Calculated properties

CoSr3O3I2 [#187] by r2SCAN+U -> theoretical minimum direct energy gap 2.74 eV
Ca2MnWO6 [P21/c] by r2SCAN+U -> mean atomic volume 12.0 Å3/atom
PdCuNaO4 [#10] by r2SCAN meta-GGA -> D_calc 4.68 g/cm3, energy above the convex hull of competing phases 44 meV atom⁻¹, cohesive energy per atom 3.75 eV per atom, N(E_F) 0.28 per eV per atom
Ni3HfH4 [#31] by r2SCAN meta-GGA -> D_calc 9.75 g/cm3, cohesive energy per atom 3.96 eV per atom, N(E_F) 0.249 per eV per atom
CrK3O4 [#5] by r2SCAN+U -> mean atomic volume 18.8 Å3/atom
Al2MgSe4 [#164] by r2SCAN+rVV10 -> D_calc 3.90 g/cm3, cohesive energy per atom 4.00 eV per atom
CrTa2B6 [#191] by r2SCAN meta-GGA -> total magnetic moment per atom 0.27 μ_B/atom
Re2ZnO8 [#164] by r2SCAN+rVV10 -> D_calc 5.54 g/cm3, energy above the convex hull of competing phases -90 meV atom⁻¹, cohesive energy per atom 5.42 eV per atom; vs observed: Re2ZnO8 (phase not stated): density 5.46 g/cm³